Simulation summary

the reaction Ir(CH2CHCHCH2)(Cp)* + O* → Ir(CH2CHCHCH2)* + cyclo[CH(O)CHCHCHCH]* on Ir(111) precovered with 7.4 O per nm² (1.61 nm² cell) was studied in optB88-vdW//rev-vdW-DF2 (remark: the same calculation in rev-vdW-DF2 missed its lab check on clean surfaces' barriers; the barrier may be too high, as the path starts above the reactants' lowest state; the path may rise further; only an estimate, as no saddle converged), where its ETS − EIS, with the reactants adsorbed separately as the initial state equals 2.35 eV.